Calculated properties

| formula | space group | system | theory | remark | result | measured |
|---|---|---|---|---|---|---|
| BaMn2Sn2 | I4/mmm, tetragonal | +2.25% shear strain between [100] and [001] | GGA-PBEsol | doubtful: a reported test of magnetic order or of stability may not show what is said of it | lowest optical-branch frequency at the BZ center (negative for an imaginary mode) 31.89 1/cm | - |
| Hf3BN | R3m, rhombohedral | - | r2SCAN meta-GGA | - | free-carrier plasma energy averaged over all directions 3.428 eV; basal-plane Drude plasma energy ħω_p 3.498 eV; bare c-axis plasma frequency ωp,c 3.283 eV; product of resistivity and electron mean free path, averaged over directions 15.66 10⁻¹⁶ Ω m²; bulk resistivity × MFP, basal plane 15.11 10⁻¹⁶ Ω m²; bulk resistivity × MFP, c direction 16.89 10⁻¹⁶ Ω m² | - |
| Ba2SbH | P4/nmm, tetragonal | - | DFT-LDA | - | calculated smallest direct gap 0.449 eV | - |
| 2H-carborundum | - | +2.4% biaxial strain in the (11-20) plane, other dimensions held | r2SCAN meta-GGA | - | εs 10 | unstrained SiC (phase not stated): static permittivity 9.5 |
| MoSi2-type Zr2Pd | I4/mmm, tetragonal | - | r2SCAN meta-GGA | - | lowest optical-branch frequency at the BZ center (negative for an imaginary mode) 116.0 1/cm | - |
| NiCu2Al4 | I4/mmm, tetragonal | - | MS1 | - | density of states N(E) averaged over approximately EF ± 0.2 eV 0.230 states/eV per atom | - |
| Zn6SeTe5 | Pmm2, orthorhombic | - | HSE06 hybrid DFT | - | calculated band gap 2.0 eV | - |
| Zr4GeC2As | P-6m2, hexagonal | - | GGA-PBEsol | without LO-TO splitting | maximum zone-center phonon frequency (no LO-TO splitting) 545 1/cm | - |